DFT results

DFT (r2SCAN) gives pyrolusite (MnO2) a net moment of 0.00 μB per atom.

DFT (PBEsol) predicts that Ti3Sn (Pm-3m) has a net moment of 0.00 μB per atom.